Nb2SSeTe2 (P3m1), P3m1 order with 27% unlike pairs | r²SCAN (remark: doubtful: it includes the strain energy of another functional's geometry) | energy relative to the P3m1 ordering with 8% unlike pairs: 11.81 meV atom⁻¹